r²SCAN predicts that rhombohedral Ti2Pd3In2 intermetallic (R-3m) has a nearest-neighbour bond length d(Ti–Pd) of 2.60 Å and a nearest-neighbour bond length d(Pd–In) of 2.83 Å.
r²SCAN+rVV10 predicts that monoclinic C18H14N4S3 (C2/c) has a S 3p electron count per atom (filled states) of 3.6 and a band center ε_3p − E_VBM of occupied S states of -4.55 eV.
r²SCAN predicts that Ca2PdGa6 (P-3m1) has an imaginary part of the interband dielectric function at 0.5 eV of 77, an imaginary part of the interband dielectric function at 0.75 eV of 66, an imaginary part of the interband dielectric function at 1 eV of 58, an imaginary part of the interband dielectric function at 1.25 eV of 47, an imaginary part of the interband dielectric function at 1.5 eV of 31 and an imaginary part of the interband dielectric function at 2 eV of 19.
r²SCAN predicts that orthorhombic CaY2AgAu2Al3 (Amm2) has a nearest-neighbour bond length d(Ag–Al) of 2.71 Å, a nearest-neighbour bond length d(Au–Al) of 2.78 Å, a nearest-neighbour bond length d(Ca–Ag) of 3.00 Å and a nearest-neighbour bond length d(Y–Au) of 3.01 Å.
HSE06 predicts that monoclinic CaAgBiS3 (calcium silver bismuth sulfide) (P21/m) has a theoretical direct gap E_g^dir of 2.04 eV, a theoretical band gap including spin-orbit coupling of 1.24 eV and a theoretical E_g^dir (with SOC) of 1.29 eV.
HSE06 predicts that Ca2AgGaN (P21/m) has a theoretical bandgap of 0.00 eV.
r²SCAN+rVV10 gives rhombohedral Li3Tl3MgBr8 (lithium thallium magnesium bromide) (R-3m) an electric field gradient V_zz at Mg of 0.152 ×10²¹ V/m², an asymmetry parameter of the electric field gradient at Mg of 0.00, an absolute value of the nuclear quadrupole coupling constant of magnesium of 0.731 MHz and a highest pure quadrupole resonance frequency of magnesium of 0.219 MHz.
r²SCAN predicts that orthorhombic Sc2Au3Al5 intermetallic (Cmc21) has a V/N of 17.7 Å³ per atom.
r²SCAN gives hexagonal TbGa3 intermetallic (P63/mmc) a partial DOS of Tb 5d states at E_F per eV and Tb atom of 0.37, a partial DOS of Ga 4s states at E_F per eV and Ga atom of 0.030 and a partial DOS of Ga 4p states at E_F per eV and Ga atom of 0.17.
r²SCAN gives hexagonal SrZr3N4 (strontium zirconium nitride) (P63/mmc) a Zr 4d electron count per atom (filled states) of 2.3, a normalized first moment of the occupied Zr 4d projected density of states about E_F of -4.29 eV, a N 2p electron count per atom (filled states) of 4.3 and a normalized first moment of the occupied N 2p projected density of states about E_F of -4.44 eV.
r²SCAN+rVV10 predicts that tolbachite (CuCl2) (C2/m) has a C11 of 31.2 GPa, a C12 of 14.2 GPa, a C13 of 8.0 GPa, a C22 of 130 GPa, a C23 of 10.4 GPa and a C33 of 26.4 GPa.
r²SCAN+rVV10 gives rhombohedral TaNb2VTe8 (tantalum niobium vanadium telluride) (R3m) a mean Bader effective charge Q_B of Ta of 1.29 e, a mean Bader effective charge Q_B of Nb of 1.21 e, a mean Bader effective charge Q_B of V of 1.13 e and a mean Bader effective charge Q_B of Te of -0.60 e.
r²SCAN+U gives monoclinic K2CoPd2O6 (potassium cobalt palladium oxide) (C2/m) a magnetization M of 0.27 Bohr magnetons per atom.
r²SCAN gives rhombohedral LaAu12Al6 intermetallic (R-3m) an Al 3p electron count per atom (filled states) of 2.4 and a normalized first moment of the occupied Al 3p projected density of states about E_F of -4.28 eV.
r²SCAN+rVV10 predicts that trigonal CaPbMgCl6 (calcium lead magnesium chloride) (P-31c) has an electron effective mass of 1.20 m_0.
r²SCAN predicts that RuAl5 (P-62m) has a shortest Al–Al distance of 2.62 Å and a nearest-neighbour bond length d(Ru–Al) of 2.71 Å.
r²SCAN gives monoclinic Sr3Ir2Sn4 intermetallic (C2/m) a theoretical bandgap of 0.00 eV.
r²SCAN gives cubic lithium hexafluorotantalate (LiTaF6) (Fm-3m) a V/N of 15.0 Å³ per atom.
r²SCAN predicts that La2CoNiC (P4/mmm) has a mean Bader effective charge Q_B of La of 1.42 e, a mean Bader effective charge Q_B of Co of -0.17 e, a mean Bader effective charge Q_B of Ni of -1.14 e and a mean Bader effective charge Q_B of C of -1.53 e.
r²SCAN predicts that rhombohedral Mg2MnAl3S8 (magnesium manganese aluminum sulfide) (R-3m) has a nearest-neighbour bond length d(Al–S) of 2.42 Å, a nearest-neighbour bond length d(Mg–S) of 2.42 Å and a nearest-neighbour bond length d(Mn–S) of 2.47 Å.
r²SCAN predicts that Sc4AgGaAl2 (R-3m) has a shear modulus of 37.5 GPa, a Young's modulus of 97.8 GPa, a Poisson coefficient of 0.30, a mass density of 4.39 g/cm3, a bulk modulus under hydrostatic loading of 83.1 GPa and a universal elastic anisotropy index of 5.0.
r²SCAN+rVV10 predicts that monoclinic KCrP2Se3S4 (C2) has a magnetization M of 0.00 Bohr magnetons per atom.
r²SCAN gives Cs2Ca2P6O18·2H2O (P21/c) a bulk modulus K of 32 GPa.
r²SCAN+rVV10 gives monoclinic SrBSe3 (P21/c) a V/N of 25.2 Å³ per atom.